rev-vdW-DF2 run on SiH₃SiH₂SiH₂ on Si-terminated CoSi₂(111) with 3.6 preadsorbed CO per nm², slab cell with a surface area of 1.12 nm² finished: shortest Si–Co bond length between adsorbate and surface = 2.27 Å, d_min(Si_ads-Si_surf) = 2.52 Å, shortest H–Si bond length between adsorbate and surface = 1.76 Å, d_max(Si-H) within the adsorbate = 1.64 Å, longest Si-Si bond length in the adsorbate = 2.37 Å